Computed values

r2SCAN+rVV10 predicts that CaCoP (P4/nmm) has a NN Co–P separation of 2.21 Å and a NN Ca–P separation of 2.93 Å.